Simulation summary

Task: estimate the DD-PBE0 on HSE06 geometries result for the La–W complex (La_Hf–W_Hf) in m-HfO2 (charge -2, spin 3/2, about C1 symmetry, nucleus: La with 7 O at 2.24 to 2.48 Å, part of the defect, 3.83 Å from the atom with the most spin).
Answer: site spin magnetisation (Voronoi-cell integration) 0.010 electrons